Computed values

Compound	Space group	experimental value	Functional	Shear modulus G [GPa]	Modulus of elasticity in tension [GPa]
As2S3	R3c	As2S3 (amorphous, glass): shear modulus = 6.48 GPa, Young's modulus = 16 GPa	r2SCAN+rVV10	10	26
Be4O3(SeO4)	P1	-	r2SCAN	52	130